First-principles data

Calculations on TlPbI₂Br (Pmmm) with r2SCAN yield a conduction-band effective mass of 0.61 m_0.